First-principles data

thermal atomic layer deposition of Rh on Rh(111) using CpRh(CO)2 and H<sub>2</sub> (doses: 10 Pa for 2 s then 100 Pa for 10 s, with 5 s purges) was studied in a mean-field microkinetic model on optB88-vdW//rev-vdW-DF2 (worse than guessing on published processes) (remark: this model missed its lab check; the model has no sink for the precursor's carbon, so any that stays limits growth; self-limited growth, with solid C favoured), where its net Rh growth per cycle (100 °C) equals 0.23 atoms/nm² and its net Rh growth per cycle (300 °C) equals 5.7 atoms/nm².